Q: What does RPBE//rev-vdW-DF2 give for atomic H adsorbed on Ir(211) precovered with 5.5 H per nm² (1.09 nm² cell) (remark: the same calculation in rev-vdW-DF2 missed its lab check on clean surfaces)?
A: The formation energy (against H2(g)) is -0.28 eV and the change in adsorption energy from the clean surface (positive if weaker) is 0.37 eV.